Simulation summary

EAM (force field) run on AgAl3 (C2/m, No. 12) finished: mean atomic volume = 16.6 A^3/atom